Calculated properties

crystal & space group & system & expt. & functional & remark & result \\
\hline
ordered Sn$_{0.25}$Si$_{0.75}$C & P-43m & (111) in-plane biaxial strain of -0.5% & - & DFT (PBEsol) & without LO-TO splitting & ω$_{max}$(Γ) 789 cm-1 \\
Ga4TeSe3 & P3m1 & - & - & PET-OMat-S+D3(BJ) (machine-learned potential) & without LO-TO splitting & ω$_{max}$(Γ) 293 cm-1 \\
CSi$_{3}$ & P3m1 & under uniaxial strain of -0.5% in the [0001] direction & - & GFN1-xTB (tight binding) & - & density of states N(E) averaged over approximately E$_{F}$ ± 0.2 eV 0.041 states/eV per atom; strain energy E$_{s}$ 0.257 meV/atom; σ (uniaxial, tension positive) -1.241 GPa \\
Hf$_{2}$P$_{3}$I$_{3}$ & Pm & (001) in-plane biaxial strain of -1% & - & PBE+D3(BJ) & - & calculated band gap E$_{g}$ 0.2 eV \\
ordered InP$_{0.375}$As$_{0.625}$ & Amm2 & - & - & PET-OMat-S (machine-learned potential) & without LO-TO splitting & ω$_{max}$(Γ) 300 cm-1 \\
MnCo3 & P4/mmm & +2% biaxial strain in the (001) plane & - & DFT (PBEsol) & - & unit-cell edge length a 2.836 Å; lattice parameter c 5.573 Å; ρ 8.582 g/cm^3; mean distance to the closest neighbouring atom 2.433 Å; shortest Co–neighbor distance in the first coordination shell 2.423 Å; first-shell Co bond distance (max.) 2.462 Å \\
K4ZnP2 & C2221 & +3% biaxial strain in the (001) plane & - & DFT (r2SCAN) & - & calculated lowest direct bandgap 1.456 eV \\
CaIn2 & Fd-3m & - & - & DFT (r2SCAN) & - & formation enthalpy -0.5 eV/atom \\
WMoSe$_{2}$Te$_{2}$ & P3m1 & under uniaxial strain of -0.8% in the [1-100] direction & - & rev-vdW-DF2 & - & unit-cell edge length a 3.399 Å; lattice parameter c 27.17 Å; ρ 8.426 g/cm^3; mean distance to the closest neighbouring atom 2.607 Å; shortest Mo–neighbor distance in the first coordination shell 2.548 Å; first-shell Mo bond distance (max.) 2.722 Å \\
MoNbN$_{2}$ & P-6m2 & under uniaxial strain of -1.6% in the [0001] direction & - & PET-OMat-S (machine-learned potential) & - & mean atomic volume 10 Å³ per atom \\
BaAg2SnS4 & I222 & +1% biaxial strain in the (001) plane & unstrained BaAg2SnS4 (orthorhombic, I222): band gap = 1.88 eV (single crystal) & PBE0@PBE & - & calculated band gap E$_{g}$ 2.1 eV \\
ZrSnTe$_{4}$ & - & 2D form & - & DFT-LDA & - & density of states N(E) averaged over approximately E$_{F}$ ± 0.2 eV 0.388 states/eV per atom \\